Calculated properties

Task: estimate the r2SCAN result for Ca4Ni4Al (space group C2/m).
Answer: density 3.816 g/cc, mean nearest-neighbour distance 2.589 Å, cell parameter a 10.59 Å, lattice parameter b 4.105 Å, c 8.895 Å and conventional unit cell angle β 108.3 deg

Task: estimate the HSE06+D3(BJ) result for Ti2NbS3Te3 (space group P3m1) (remark: doubtful: it includes the strain energy of another functional's geometry).
Answer: E_form -1.03 eV atom⁻¹

Task: estimate the SevenNet-l3i5 (machine-learned potential) result for a free-standing 2D crystal of TiS2 (+2% in-plane biaxial strain) (remark: without LO-TO splitting).
Answer: highest optical phonon frequency at Γ 373 cm⁻¹

Q: What does r2SCAN give for PdSn3P4 (space group Pc)?
A: The E_form is -0.06 eV atom⁻¹.

Task: estimate the HSE06+D3(BJ) result for GeS2 (space group P63/mmc).
Answer: computed band gap 0.00 eV
As measured, GeS2 (amorphous) has an optical gap of 3.2 eV (298 K, approximate).

Task: estimate the rev-vdW-DF2 result for N (space group C2221) (remark: doubtful: two programs disagree under rev-vdW-DF2).
Answer: volume 20.6 A^3/atom

Task: estimate the HSE06 result for ScInSe2 (space group R-3m).
Answer: E_form -1.35 eV atom⁻¹

Q: What does v2-sregTM give for MnFePtNi5 (space group Amm2)?
A: The average DOS within approximately ±0.2 eV of the Fermi level is 0.574 states/eV per atom, the spin polarization near the Fermi level is -41.79 % and the largest local spin magnetic moment μ_spin is 3.497 Bohr magnetons.

Q: What does PET-OMat-S (machine-learned potential) give for VCu3 (space group Fm-3m)?
A: The single-crystal elastic constant C44 is 113.6 GPa, the Poisson's ratio (Voigt–Reuss–Hill average) is 0.353, the longitudinal sound speed in the polycrystalline material is 5.250 km/s, the polycrystalline shear wave velocity is 2.501 km/s and the Debye characteristic temperature from elastic data is 363.4 K.

Q: What does r2SCAN give for V7Cu (space group Im-3m)?
A: The volume is 13.0 A^3/atom.

Q: What does PBEsol give for Al2TiO5 (space group Pnnm) (on the lattice of Al2SiO5)?
A: The effective mass of electrons is 1.94 m0.

Q: What does rMS-RPBEl give for ThCr2Si2-type NpCo2Si2 (remark: doubtful)?
A: The magnetic moment per atom is 0.72 μB/atom.

Q: What does r2SCAN give for CaScCu2Ge2 (space group P-3m1)?
A: The average DOS within approximately ±0.2 eV of the Fermi level is 0.402 states/eV per atom.

Q: What does PBEsol give for TlYbF3 (space group Pm-3m) (remark: 4f levels left out)?
A: The median optical transition energy is 7.690 eV.

Task: estimate the r2SCAN result for Fe2CoPt8 (space group C2/m).
Answer: computed band gap 0.00 eV

Q: What does PET-OMat-S (machine-learned potential) give for Pd4AuCuSn4 (space group Pm)?
A: The volume is 19.6 A^3/atom.

Task: estimate the r2SCAN+D3(BJ) result for Mg2SnSiN4 (space group I-4) (-4.5% biaxial strain in the (001) plane).
Answer: computed direct band gap 3.004 eV

Task: estimate the PBEsol result for Ta5VRhNi (space group P1).
Answer: volume 15.8 A^3/atom

Task: estimate the PBEsol result for hedenbergite (CaFeSi2O6) (AFM stacking of FM (001) layers).
Answer: magnetic moment per atom 0.00 μB/atom

Q: What does PET-OMat-S+D3(BJ) (machine-learned potential) give for CSe2 (space group Cmce) (remark: doubtful: it relaxed to a cell whose proportions differ from the given one's by over 8%)?
A: The volume is 28.3 A^3/atom.

Q: What does Stillinger-Weber (force field) give for Cd8SeTe7 (space group R3m)?
A: The volume is 33.2 A^3/atom.

Q: What does PBEsol give for YCdAl4 (space group F-43m)?
A: The volume is 19.5 A^3/atom.

Q: What does PBEsol+D3(BJ) give for GeSiO4 (space group P-421m) (+1.6% biaxial strain in the (100) plane, other dimensions held)?
A: The computed direct band gap is 2.495 eV.

Task: estimate the HSE06+BSE result for Lu2O3 (space group Cmcm).
Answer: R at 589 nm 12.79 % and refractive index at 589 nm 2.113
Experimentally, Lu2O3 (Ia-3) has a refractive index of 1.93 (ceramic, at 532 nm).

Task: estimate the HSEsol result for ordered WS0.5SeTe0.5 (space group P3m1) ((0001) in-plane biaxial strain of +0.8%).
Answer: computed direct band gap 1.168 eV

Task: estimate the SCAN result for MgSn4Se5 (space group R-3m).
Answer: average DOS within approximately ±0.2 eV of the Fermi level 0.025 states/eV per atom

Q: What does PBEsol give for InAl11O17 (space group P63/mmc) (+2% biaxial strain in the (10-10) plane)?
A: The E_strain is 8.049 meV atom⁻¹ and the half-trace of the in-plane stress tensor (compression negative) is 5.827 GPa.

Task: estimate the r2SCAN result for GaAl2Bi3 (space group P3m1).
Answer: single-crystal elastic constant C44 19.62 GPa, Poisson's ratio (Voigt–Reuss–Hill average) 0.267, longitudinal sound speed in the polycrystalline material 3.438 km/s, polycrystalline shear wave velocity 1.939 km/s and Debye characteristic temperature from elastic data 201.9 K

Q: What does r2SCAN give for TaVPt8 (space group Cmmm)?
A: The density is 19.54 g/cc, the mean nearest-neighbour distance is 2.733 Å, the cell parameter a is 3.899 Å, the lattice parameter b is 20.05 Å, the c is 3.899 Å and the ⟨dNN⟩ (V site, 12-fold coordination) is 2.730 Å.

Task: estimate the r2SCAN result for thortveitite-type Mg2As2O7 (space group C2/m) (uniaxial strain ε = -1% along [010]).
Answer: median optical transition energy 11.23 eV, E_strain 0.504 meV atom⁻¹ and uniaxial stress σ (positive in tension) -1.165 GPa

Task: estimate the SCAN+rVV10 result for Na2ScCoO4 (space group P2/m).
Answer: volume 10.3 A^3/atom

Q: What does SevenNet-l3i5 (machine-learned potential) give for NaIn2Br3 (space group C2/c) (C2 order with 56% unlike pairs)?
A: The polycrystalline shear wave velocity is 1.147 km/s and the Debye characteristic temperature from elastic data is 116.5 K.